Compound	Case	Functional	Remark	Result
clean (0001) surface of ruthenium	reaction TiI4 → TiI3* + I* at a full inhibitor layer of aniline (bound by aniline → C6H6N* + ½ H2; 1.9 per nm²), 1.57 nm² cell, gas at 10 Pa	transition-state theory on optB88-vdW//r2SCAN+rVV10	not checked against measurements; from a constrained structure, not a true saddle; other bonds change too; the inhibitors move aside, over an unknown barrier; with estimated vibrations	log10 of the reverse rate constant in s⁻¹ (400 °C) 12.2; log10 of the reaction probability per collision (400 °C) 0.0
clean (110) surface of molybdenum	reaction Ru(cymene)(chd) → Ru(cymene)* + chd* (Ru(cymene)(chd) = (1,3-cyclohexadiene)(p-cymene)ruthenium), 1.12 nm² cell, gas at 10 Pa	transition-state theory on rev-vdW-DF2//r2SCAN+rVV10	this method missed its lab check on sticking probabilities; a higher saddle may lie on the way; crowded by its periodic images; the adsorbed molecule has a nearly broken bond; with estimated vibrations	log10 of the rate constant of the reaction from the adsorbed state in s⁻¹ (250 °C) -5.6
OH-terminated amorphous SiO$_{2}$ (4.1 OH nm⁻²)	bis(ethylcyclopentadienyl)ruthenium adsorbed on a full inhibitor layer of phenylphosphonic acid (bound by PhPO3H2 + OH* → PC6H6O3* + H2O; 3.4 per nm²), less one molecule per cell,, 1.45 nm² cell	transition-state theory on r2SCAN+rVV10	not checked against measurements; one patch of a glass that a learned potential made; the slab has a lower form; with estimated vibrations	Arrhenius activation energy of molecular desorption (250 °C) 0.61 eV; log10 of the prefactor of molecular desorption in s⁻¹ (250 °C) 18.2; log10 of the rate constant of molecular desorption in s⁻¹ (150 °C) 10.9; log10 of the rate constant of molecular desorption in s⁻¹ (250 °C) 12.3
β-Si$_{3}$N$_{4}$(0001) (surface groups per nm²: 6.0 Si-H, 6.0 NH)	reaction Si-H* + Ru(dmbd)(CO)3 → Si-Ru(CO)3(dmbd·H)* (Ru(dmbd)(CO)3 = tricarbonyl(2,3-dimethylbutadiene)ruthenium), 1.50 nm² cell	rev-vdW-DF2//r2SCAN+rVV10	r2SCAN+rVV10 missed its lab check on barriers	activation barrier (from the adsorbed state) 2.00 eV; transition-state energy (relative to the separated reactants) 1.46 eV
model of the native oxide film on cobalt, wurtzite CoO(0001) with bridging OH at a surface density of 5.7 nm⁻²	reaction RuCpEt(CO)2 → C9H9O2Ru* + H* (by C-H scission; RuCpEt(CO)2 = dicarbonyl(cyclopentadienyl)(ethyl)ruthenium), 1.40 nm² cell, gas at 10 Pa	transition-state theory on rev-vdW-DF2//r2SCAN+rVV10	this method missed its lab check on sticking probabilities; a by-product's leaving isn't counted; a lower path may exist; the product can fall back, so it assumes a further step that takes 1 s; this method nearly closes the oxide's gap; with estimated vibrations	log10 of the net rate per site in s⁻¹, ignoring competing reactions (150 °C) -10.6; log10 of the net rate per site in s⁻¹, ignoring competing reactions (250 °C) -11.5; log10 of the net rate per site in s⁻¹, ignoring competing reactions (350 °C) -12.0; log10 of the net rate per site in s⁻¹, ignoring competing reactions (450 °C) -12.4
OH-terminated amorphous InGaZnO$_{4}$ (6.9 OH nm⁻²)	reaction MoF6 → MoF5* + F* (with one of the surface's O pulled off it and onto the Mo), 1.16 nm² cell	HSE06-D3(BJ)//r2SCAN+rVV10	not checked against measurements; one patch of a glass that a learned potential made; other bonds change too; the slab has a lower form	reaction energy (from the separated reactants to the adsorbed products) -2.48 eV
clean (110) surface of tungsten	reaction C6H6N* + H2 → aniline + H* at a full inhibitor layer of aniline (bound by aniline → C6H6N* + ½ H2; 2.7 per nm²), 1.48 nm² cell	r2SCAN+rVV10	this method missed its lab check on layers' densities and losses	activation barrier (from the adsorbed state) 0.79 eV; transition-state energy (relative to the separated reactants) 0.71 eV; largest barrier from a minimum on the path itself 2.05 eV; reaction energy (from the separated reactants to the adsorbed products) -0.42 eV; reaction energy (from the separated reactants to the separated products) 2.09 eV; desorption energy of the gaseous product 2.52 eV
Cu$_{2}$O(100) with 5.6 μ-OH/nm² (a copper native-oxide model) bearing the O-MoOCl$_{3}$* product of O-H* + MoOCl$_{4}$ → O-MoOCl$_{3}$* + HCl	reaction MoOCl3* + H2 → MoHCl3(OH)*, 1.43 nm² cell	optB88-vdW//r2SCAN+rVV10	not checked against measurements; the precursor's own reaction is doubtful	activation barrier (from the adsorbed state) 1.66 eV; transition-state energy (relative to the separated reactants) 1.54 eV; reaction energy (from the separated reactants to the adsorbed products) 0.74 eV
Si(100)-(2×1), with one NH2 and one H on each dimer, and every NH2 on the same side of the row	methoxo(methyl)bis(methylcyclopentadienyl)hafnium adsorbed, 1.18 nm² cell, gas at 10 Pa	transition-state theory on rev-vdW-DF2//r2SCAN+rVV10	not checked against measurements; crowded by its periodic images	log10 of the equilibrium fractional coverage by the intact molecule, ignoring reactions (250 °C) -9.2
amorphous HfO2 with 6.7 OH per nm²	reaction O-H* + Hf(NO3)4 → O-Hf(NO3)3* + HNO3 at a full inhibitor layer of bis(dimethylamino)dimethylsilane (bound by SiMe2(NMe2)2 + H* → SiC4H12N* + C2H7N; 1.7 per nm²), 1.19 nm² cell	optB88-vdW//r2SCAN+rVV10	not checked against measurements; an unconfirmed saddle; one patch of a glass that a learned potential made	transition-state energy (relative to the separated reactants) -1.09 eV; shift of the transition-state energy by the inhibitor (inhibited less uninhibited surface, each at its best site) 0.43 eV
amorphous Al2O3 with 7.2 F per nm²	reaction Ru(dmbd)(CO)3 → Ru(dmbd)(CO)2* + CO (Ru(dmbd)(CO)3 = tricarbonyl(2,3-dimethylbutadiene)ruthenium), 1.11 nm² cell	r2SCAN+rVV10	one patch of a glass that a learned potential made; the slab has a lower form	length of the new Ru-F bond in the product 2.31 Å
hydroxylated monoclinic ZrO2(-111), with 4.5 bridging OH per nm², carrying the product of O-H* + Mo(NtBu)2(NMe2)2 → O-Mo(NtBu)2(NMe2)* + HNMe2	reaction Mo(NtBu)2(NMe2)* + H2 → MoH(NtBu)2* + HNMe2, 1.33 nm² cell	r2SCAN+rVV10	not checked against measurements	activation barrier (from the adsorbed state) 1.62 eV; transition-state energy (relative to the separated reactants) 1.53 eV; reaction energy (from the separated reactants to the adsorbed products) -0.05 eV; reaction energy (from the separated reactants to the separated products) 0.86 eV; desorption energy of the gaseous product 0.91 eV
bare Pt(111)	MoCl5 adsorbed on a full inhibitor layer of butylphosphonic acid (bound by BuPO3H2 → PC4H10O3* + ½ H2; 4.8 per nm²), 1.67 nm² cell	r2SCAN+rVV10	not checked against measurements	molecular adsorption energy (negative if bound) -1.04 eV
clean (111) surface of iridium	bis(ethylcyclopentadienyl)ruthenium adsorbed on a full inhibitor layer of aniline (bound by aniline → aniline*; 1.3 per nm²), less one molecule per cell,, 1.59 nm² cell, gas at 10 Pa	transition-state theory on r2SCAN+rVV10	not checked against measurements; with estimated vibrations	log10 of the equilibrium fractional coverage by the intact molecule, ignoring reactions (250 °C) -2.2
clean TiN (100) facet	reaction C2H5O* → C2H4 + O* + H* at a full inhibitor layer of ethanol (bound by EtOH → C2H5O* + ½ H2; 6.7 per nm²), 1.78 nm² cell	transition-state theory on rev-vdW-DF2//r2SCAN+rVV10	r2SCAN+rVV10 missed its lab check on layers' densities and losses; with estimated vibrations	log10 of the net rate per site in s⁻¹, ignoring competing reactions (150 °C) -11.8; log10 of the net rate per site in s⁻¹, ignoring competing reactions (250 °C) -7.1; log10 of the net rate per site in s⁻¹, ignoring competing reactions (350 °C) -3.9; log10 of the net rate per site in s⁻¹, ignoring competing reactions (450 °C) -1.5
hydroxylated rutile SnO2(110), with 4.7 terminal OH and 4.7 bridging OH per nm²	MoCl5 adsorbed, 1.29 nm² cell, gas at 10 Pa	transition-state theory on HSE06-D3(BJ)//r2SCAN+rVV10	not checked against measurements; includes a surface proton's move; sensitive to the slab's thickness	log10 of the equilibrium fractional coverage by the intact molecule, ignoring reactions (250 °C) 0.0